First-principles data

Compound; Functional; Remark; Reaction energy (each species adsorbed separately) [eV]
elementary step CHNH2* + * → CNH2* + H* on TaSi2(10-12) with Si termination; rev-vdW-DF2; "not checked against measurements; the surface itself rearranges"; -0.02